DFT results

Compound & Space group & Case & Theory & Remark & Result \\
\hline
BiScV2O8 & P-3m1 & (11-20) face, outermost layer 2 O, subsurface BiScV2O4, from the bulk band edges & hybrid DFT (HSE06) & - & ionization potential 8.75 eV \\
InAlVF6 & P312 & (0001) face, outermost layer a half layer of In, subsurface 3 F, from the bulk band edges & hybrid DFT (HSE06) & - & electron affinity 1.58 eV \\
ilmenite-type CaSnO3 & - & O vacancy & r²SCAN with HSE06 band edges & further charges may be stable & zero phonon line (hole capture at charge +1) 2.62 eV; relaxation energy (hole capture at charge +1) 1.27 eV; mean phonon energy (hole capture at charge +1) 43 meV; lower bound on the Huang Rhys factor (hole capture at charge +1) 29.4; classical barrier to nonradiative capture (hole capture at charge +1) 0.36 eV; emission peak if radiative (hole capture at charge +1) 1.35 eV \\
Ba5Sr4 & I4/mmm & (101) face, outermost layer BaSr2, subsurface Ba2Sr and, on the other side, outermost layer Ba2Sr, subsurface Ba2Sr & DFT (r2SCAN) & - & mean surface energy 0.35 J/m²; mean tensile surface stress averaged over directions 0.3 N/m \\
hexagonal BN & - & complex of Be at the B position and Mg at the B position & hybrid DFT (HSE06) & Be_B–Mg_B(+2) can rearrange into a lower defect & binding energy (positive if they attract) (Be_B(0) + Mg_B(+1) + h⁺ → Be_B–Mg_B(+2)) 1.25 eV \\
CuAlS2 & P-4m2 & interstitial Cu, in the growth that favours it most & r²SCAN with HSE06 band edges & - & formation energy with Fermi level at valence band top (charge +1) 0.68 eV; formation energy with Fermi level at valence band top (charge -1) 5.23 eV \\
BaIrP & P213 & isolated Si solute atom & DFT (r2SCAN) & it replaces P; with a chemical potential of -2.54 eV for the replaced atom & heat of solution from its element -1.53 eV \\
beta-SrCN2 & - & Y at the Sr position, in the growth that favours it most & r²SCAN with HSE06 band edges & - & formation energy with Fermi level in mid gap 0.03 eV \\
ferroelectric BaAl2O4 & - & Ba self-interstitial & r²SCAN with HSE06 band edges & further charges may be stable & unpaired electrons (charge +2) 0.00; unpaired electrons (charge +1) 1 \\
BaNi2(PO4)2 & R-3 & (01-15) face, outermost layer O, subsurface O & r²SCAN+U & - & moment within spheres of topmost atoms (Ni) 1.63 μB \\
ordered ZnSe0.8S0.2 & R3m & Zn vacancy, site 3a at 0 0 0.2 & hybrid DFT (HSE06) & - & transition level above valence band (+2/0) 0.28 eV; transition level below conduction band (+2/0) 2.17 eV; transition level above valence band (0/-1) 0.57 eV; transition level below conduction band (0/-1) 1.88 eV; transition level above valence band (-1/-2) 0.89 eV; transition level below conduction band (-1/-2) 1.56 eV \\
Cs2Bi2MnS5 & Pnma & (101) face, outermost layer S, subsurface Mn, from the bulk band edges & hybrid DFT (HSE06) & - & electron affinity 2.71 eV \\
Nb2Ru3Ge2 & R3m & (10-11) face, outermost layer a half layer of Ge, subsurface Nb, from the bulk band edges & hybrid DFT (HSE06) & - & ionization potential 4.06 eV \\
ZnPt3O6 & Cmmm & (021) face, outermost layer 2 O, subsurface O & DFT (r2SCAN) & - & outer atoms move out from slab middle (O) 0.04 Å \\
zinc-blende GaAs & - & complex of Be at the Ga position and In at the Ga position & hybrid DFT (HSE06) & - & binding energy (positive if they attract) (Be_Ga(-1) + In_Ga(0) → Be_Ga–In_Ga(-1)) 0.03 eV \\
Ba2FeNi2N2 & Cmce & (001) face, outermost layer Ba, subsurface N & DFT (r2SCAN) & - & work function 1.34 eV \\
hexagonal La2O3 & P-3m1 & La vacancy & PBE0 & the host may rearrange around v_La(-1) & metastable transition level above valence band (-1/-2) 2.47 eV \\
LiCuVO4 & Imma & (121) surface, ending in O over half a plane of Li and 3 O & DFT (r2SCAN) & - & outer atoms move out from slab middle (O) 0.10 Å \\
Ti1.167V3.833Se4 & I4/m & chemically disordered alloy & DFT (r2SCAN) & - & mean sizes of spin moments in atomic spheres (V) 1.79 μB; mean sizes of spin moments in atomic spheres (Ti) 0.59 μB \\
Y2ZnO4 & C2/m & Zn on the Y site, site 4i at 0.11 0 0.45 & r²SCAN with HSE06 band edges & - & transition level above valence band (0/-1) 1.12 eV; transition level below conduction band (0/-1) 3.50 eV \\
PdIrTeO6 & P-31c & neutral Te vacancy, Te-rich & DFT (r2SCAN) & - & defect formation energy 4.46 eV \\
Ca2YAu3 & Cmmm & (130) face, outermost layer Au, subsurface Au and Ca2Y & DFT (r2SCAN) & - & work function 3.94 eV \\
CuHg2AlTe4 & Pmn21 & Cu vacancy & hybrid DFT (HSE06) & - & transition level above valence band (0/-1) 0.03 eV; transition level below conduction band (0/-1) 0.98 eV \\
Mg4IrPdSi2 & P-6m2 & (10-11) face, outermost layer a half layer of Mg, subsurface MgSi and Pd & DFT (r2SCAN) & - & work function 3.37 eV \\